Calculations on a neutral N interstitial in Mg2Sc6C in Fm-3m (36-atom cell) with hybrid DFT (HSE06) (remark: doubtful: the average over energy may be far from the value at the Fermi level itself, and can even change the other way) yield an average DOS within approximately ±0.4 eV of the Fermi level of 0.628 states/eV per atom.